| compound | space group | case | functional | remark | total spin moment m$_{s}$ of the cell [μB] | highest spin magnetic moment among all atomic sites [μB] |
|---|---|---|---|---|---|---|
| GeSi$_{5}$N$_{8}$ | Pm, no. 6 | $\mathrm{O_{N}}$ center (site 6 of 8), 1-in-24 replacement | PBE | doubtful | 0.444 | 0.022 |
| K2NiF4 | I4/mmm | Cr substituting for Ni, 1 in 4 | AM05 | doubtful: the moment doesn't fit the electron count, so bands are partly filled on this k-mesh | 1.839 | 2.980 |
| zircon-type hafnium silicate | - | $\mathrm{In_{Hf}}$ center, 1-in-6 replacement | RPBE | doubtful | 0.165 | 0.009 |
| Ba$_{2}$AlTaO$_{6}$ (barium aluminum tantalate) | P4/mmm, no. 123 | neutral $\mathrm{v_{O}}$ center (next to 1 Al and 1 Ta), 40-site supercell | LDA | doubtful: the moment doesn't fit the electron count, so bands are partly filled on this k-mesh | 1.088 | 0.306 |